Simulation summary

Q: What does r2SCAN+rVV10 give for the etch step (*O)2SiF2 + FNO(g) → (*O)SiF3 + *ONO (FNO breaking the Si-O back bond; once the site has reacted with 1 HF) on OH-terminated SiO2(101) (α-cristobalite, single silanols, 4.9 OH nm⁻²) (1.63 nm² slab model) (remark: not checked against measurements)?
A: The adsorption energy E_ads before reaction (negative = exothermic) is -0.52 eV, the reaction energy from separated reactants to product is -0.26 eV and the net energy change from non-interacting reactants to product at the preferred site among those tested is -0.31 eV.